Simulation summary

Cu2SiH2S4 in C2; HSEsol; magnetic moment: 0.00 Bohr magnetons per atom
NbRbO3 in Cmcm; DFT (r2SCAN); magnetic moment: 0.00 Bohr magnetons per atom
CdSiAs2 in Pna21; r2SCAN+rVV10; magnetic moment: 0.00 Bohr magnetons per atom
AlEuCa2O5 in P4mm; DFT (r2SCAN); magnetic moment: 0.67 Bohr magnetons per atom
Hg7Si16O32Cl14 in P-1; r2SCAN+rVV10; magnetic moment: 0.00 Bohr magnetons per atom
BiCaCs in Pnma; DFT (r2SCAN); magnetic moment: 0.00 Bohr magnetons per atom
CrNa2O4 in Fd-3m; DFT-PBE; magnetic moment: 0.00 Bohr magnetons per atom
LiLaGeO4 in I-4; DFT (r2SCAN); magnetic moment: 0.00 Bohr magnetons per atom
Ta2BS2 in P-3m1; DFT (r2SCAN); magnetic moment: 0.00 Bohr magnetons per atom
La3Si2 in P4/mbm; DFT (r2SCAN); magnetic moment: 0.15 Bohr magnetons per atom
filled skutterudite Fe4EuP12; DFT (r2SCAN); magnetic moment: 0.31 Bohr magnetons per atom
ZnPt2HfSb2 in I-42d; DFT (r2SCAN); magnetic moment: 0.00 Bohr magnetons per atom